First-principles data

With r2SCAN, we obtain for 6H-SiC(000-1) contacted by Ca₂N an interfacial energy γ of 1.09 J/m².
Calculations on AuSn on Si(001) with r2SCAN yield an interfacial energy γ of 0.55 J/m².